At the r²SCAN level, the calcite-type BInO3 (10-14) surface shows an ionization potential (IP) of 7.12 eV.
At the r2SCAN+rVV10 level, the (111) surface of Rh2MoO6 (space group P42/mnm) shows a γ_surf of 1.69 J/m2.
At the HSEsol level, Sr8Ca15MgSb16 (space group Cm) shows a magnetic moment per atom of 0.00 μB/atom.
At the r²SCAN level, Ge3Y2Zn (space group Pnma) shows an average formation energy E_f for a vacancy set of 0.99 eV.
At the r²SCAN level, SV54 (space group P4/mmm) (nonmagnetic calculation) shows a crystal density of 6.30 g/cm3, an E_coh per atom of 4.66 eV/atom and a total DOS at the Fermi energy of 1.425 per eV per atom.
According to r²SCAN, Hf16N16Sc7V (space group Fmmm) (nonmagnetic calculation) has an average volume per atom of 13.8 Å³ per atom.
At the r²SCAN level, the Heusler MgNi2Sn (111) surface (nonmagnetic calculation) shows a γ_surf of 1.37 J/m2.
At the HSE06+D3 level, In2GeTe (space group I-42d) shows a theoretical VBM–CBM gap of 0.65 eV.
At the r2SCAN+rVV10 level, the HfO3Pb (031) surface (space group Amm2) shows a γ_surf of 1.39 J/m2.
According to r2SCAN+rVV10, La5O7S6V3 (space group Pmmn) has an average volume per atom of 16.5 Å³ per atom.
According to r²SCAN, Pt8AuSn7S8 (space group P1) has a shear elastic modulus of 53 GPa and a Young's modulus of 140 GPa.
At the r²SCAN level, the Au4Ca3Ga4 (011) surface (space group Immm) shows a r2SCAN-calculated energy of nondissociative adsorption of H2O of -0.98 eV.
At the r²SCAN level, a neutral O vacancy in Ba3NiNb2O9 (space group P-3m1) (O-rich) shows a ΔEf of 5.72 eV.
At the r²SCAN level, Co8O23Sr8 (space group I4/mmm) shows an enthalpy of formation of -1.99 eV/atom.
At the r²SCAN level, the HfNTi3 (001) surface (space group C2/m) shows a γ_surf of 2.37 J/m2.
According to r2SCAN+rVV10, C2Hf2Ti (space group Fddd) has a theoretical VBM–CBM gap of 0.00 eV.
According to r2SCAN+rVV10, CIn2OTi4 (space group P-3m1) has an enthalpy of formation of -1.15 eV/atom.
At the r2SCANh level, Mg4O16SiTi5 (space group Cm) shows an average volume per atom of 10.5 Å³ per atom.
According to r²SCAN, Cu4Mn (space group I4/m) has a compression modulus of 143 GPa.
According to r2SCAN+rVV10, As3CsHf2O12 (space group R-3c) has an average volume per atom of 16.0 Å³ per atom.
According to r²SCAN, interstitial S in GaNaO2 (space group Pbca) has a S binding energy (one added atom) of -2.01 eV, a V(host + one S atom) − V(host) of 21.9 Å^3 and a change in total magnetic moment of the cell on adding one S atom of 0.00 μ_B.
At the HSE level, BCuHg2S4 (space group I-4) shows a theoretical VBM–CBM gap of 1.25 eV.
At the HSE level, half-Heusler YPdSb (space group F-43m) shows a theoretical Eg^dir of 1.34 eV and a theoretical energy gap including spin-orbit interaction of 0.34 eV.
At the r2SCAN+rVV10 level, the Bi2SSe2 (100) surface (space group Pnma) shows an electron affinity at the semilocal level of 4.26 eV and a depth of the valence band maximum below the vacuum level in semilocal DFT of 5.51 eV.